Simulation summary

r²SCAN run on V_O defect in the interface region of a-Al2O3 on a-InGaZn4O7, 5.0 Å deep in the a-InGaZn4O7 layer measured from interface 2, bonded to 1 Ga, 3 In and 1 Zn (remark: one site in one model; one charge is only metastable; the glass itself may hold the carrier; not converged with the cell's size; a lower structure may be missing; the same calculation in HSE06 missed its lab check) finished: (+2/+1) charge transition level above the VBM of amorphous InGaZn4O7 = 1.46 eV, (+2/0) charge transition level above the VBM of amorphous InGaZn4O7 = 1.43 eV
r²SCAN run on O-deficient site (V_O) with added N close to the a-HfO2/a-InGaZn4O7 interface, in the amorphous HfO2, 1.0 Å away from interface 1 (remark: one site in one model; a metastable level in HSE06; the glass itself may hold the carrier; the same calculation in HSE06 missed its lab check) finished: (0/-1) charge transition level above the VBM of amorphous InGaZn4O7 = 1.27 eV